Crystal; Space group; System; Method; Remark; Result; lab value
SnZrTe4; P-3m1; -0.5% biaxial strain parallel to (0001); r²SCAN+D3(BJ); -; "density of states N(E) averaged over approximately E_F ± 0.2 eV 0.251 states/eV per atom; energy difference ΔE with respect to the unstrained lattice 0.429 meV per atom; mean in-plane stress σ_∥ (positive = tensile) -0.429 GPa"; -
Al3PtCoNi; P4mm; -; vdW-DF2; -; density of states N(E) averaged over approximately E_F ± 0.2 eV 0.490 states/eV per atom; -
AlAu; R-3m; -; PBE+D4; -; "density of states N(E) averaged over approximately E_F ± 0.2 eV 0.358 states/eV per atom; mean Fermi speed 11.15 10⁵ m/s"; -
L10 NiFe; P4/mmm; at 3 GPa; PBEsol; -; "density of states N(E) averaged over approximately E_F ± 0.2 eV 0.625 states/eV per atom; mean Fermi speed 4.493 10⁵ m/s; spin polarization near E_F -25.86 %; max. atomic spin moment m_s 2.480 μ_B"; Fe0.5Ni0.5 (alloy, Fm-3m) at ambient pressure: ordered moment = 2.6 μB (for Fe, neutron diffraction and magnetometry)
NbRuBa2O6; P4/mmm; +3% biaxial strain parallel to (110); MS2; -; "density of states N(E) averaged over approximately E_F ± 0.2 eV 0.201 states/eV per atom; spin polarization near E_F -75.86 %; max. atomic spin moment m_s 0.830 μ_B; energy difference ΔE with respect to the unstrained lattice 22.25 meV per atom; mean in-plane stress σ_∥ (positive = tensile) 8.717 GPa"; -
rutile molybdenum dioxide; -; initial structure: rutile; PBEsol; doubtful; "density of states N(E) averaged over approximately E_F ± 0.2 eV 0.394 states/eV per atom; spin polarization near E_F 45.04 %"; -
cadmium germanium arsenide (CdGeAs2); P3m1; under 2 GPa; r2SCAN; -; "density of states N(E) averaged over approximately E_F ± 0.2 eV 0.331 states/eV per atom; mean Fermi speed 3.711 10⁵ m/s"; -
Hf3BaO6; P4/mmm; -; RPBE; -; density of states N(E) averaged over approximately E_F ± 0.2 eV 0.492 states/eV per atom; -
OsTi; Pm-3m; constrained to the HfOs lattice; PW91; -; "density of states N(E) averaged over approximately E_F ± 0.2 eV 0.199 states/eV per atom; mean Fermi speed 6.205 10⁵ m/s"; -
SnTiS2Se2; C2/m; +3% axial strain in the [010] direction; PBEsol; -; density of states N(E) averaged over approximately E_F ± 0.2 eV 0.277 states/eV per atom; -
rock-salt CdTe; Fm-3m; -; LAK; -; "density of states N(E) averaged over approximately E_F ± 0.2 eV 0.310 states/eV per atom; mean Fermi speed 4.731 10⁵ m/s"; -
NiCoSi4; R-3m; -; LAK; -; density of states N(E) averaged over approximately E_F ± 0.2 eV 0.166 states/eV per atom; -
Sc7V; P-6m2; -; BLYP; -; "density of states N(E) averaged over approximately E_F ± 0.2 eV 1.929 states/eV per atom; spin polarization near E_F 8.53 %; max. atomic spin moment m_s 1.422 μ_B"; -
Y4LaMg5; P4/mmm; -0.5% axial strain in the [100] direction; PBEsol; -; density of states N(E) averaged over approximately E_F ± 0.2 eV 1.222 states/eV per atom; -
Ga3NAs2; P3m1; +1% uniaxial strain along [0001], other dimensions held; PBE+D4; -; density of states N(E) averaged over approximately E_F ± 0.2 eV 0.108 states/eV per atom; -
beta-MgAgSb; P4/nmm; -; r²SCAN+D4; -; density of states N(E) averaged over approximately E_F ± 0.2 eV 0.289 states/eV per atom; -
MoHfCN; P3m1; -3.6% biaxial strain parallel to (0001); r2SCAN; -; "density of states N(E) averaged over approximately E_F ± 0.2 eV 0.795 states/eV per atom; mean Fermi speed 2.990 10⁵ m/s; energy difference ΔE with respect to the unstrained lattice 27.78 meV per atom; mean in-plane stress σ_∥ (positive = tensile) -9.674 GPa"; -
MoZrN2; P-6m2; -; vdW-DF-cx; -; "density of states N(E) averaged over approximately E_F ± 0.2 eV 0.399 states/eV per atom; mean Fermi speed 4.471 10⁵ m/s"; -
L12 Pt3Ti; Pm-3m; -; r2SCAN; doubtful; density of states N(E) averaged over approximately E_F ± 0.2 eV 0.334 states/eV per atom; -
Ti2HfCN2; Immm; -0.8% biaxial strain in the (100) plane; PBEsol; -; "density of states N(E) averaged over approximately E_F ± 0.2 eV 0.319 states/eV per atom; energy difference ΔE with respect to the unstrained lattice 2.521 meV per atom; mean in-plane stress σ_∥ (positive = tensile) -4.855 GPa"; -
Ru5Pt; Pmmm; -; PBE; -; density of states N(E) averaged over approximately E_F ± 0.2 eV 1.079 states/eV per atom; -
CuNi; P4/mmm; -; WC; -; "density of states N(E) averaged over approximately E_F ± 0.2 eV 0.954 states/eV per atom; spin polarization near E_F -60.54 %; max. atomic spin moment m_s 0.571 μ_B"; -
Zn4Ni3Cu; I4/mmm; +1.6% biaxial strain parallel to (001); LAK; -; density of states N(E) averaged over approximately E_F ± 0.2 eV 0.401 states/eV per atom; -
silicon carbide (SiC); Cm; -; RPBE; -; density of states N(E) averaged over approximately E_F ± 0.2 eV 0.237 states/eV per atom; -